DFT results

Compound & Space group & Case & Method & Remark & Common logarithm of the equilibrium C-to-host atom ratio in solid solution at 100 °C & Common logarithm of the equilibrium C-to-host atom ratio in solid solution at 400 °C & Common logarithm of the equilibrium C-to-host atom ratio in solid solution at 800 °C \\
\hline
tetragonal WSi$_{2}$ (tungsten silicide) & I4/mmm & point defect C$_\text{i}$, p(CH$_{4}$) = p(H$_{2}$) = 1 bar, assuming no compound formation & PBEsol on rescaled r²SCAN geometries & not checked against measurements & -67.2 & -34.8 & -19.5 \\
cubic TiN (titanium nitride) & Fm$\bar{3}$m & point defect C$_\text{i}$, host N forced off its site and replaced there by C, exposed to 1 bar CH$_{4}$ + 1 bar H$_{2}$, compound formation suppressed & r²SCAN+rVV10 on rescaled r²SCAN geometries & not checked against measurements & -82.5 & -43.1 & -24.6 \\
hexagonal ZrB$_{2}$ (zirconium boride) & P6/mmm & point defect C$_\text{i}$, p(CH$_{4}$) = p(H$_{2}$) = 1 bar, assuming no compound formation & DFT (r2SCAN) & not checked against measurements & -68.8 & -35.8 & -20.4 \\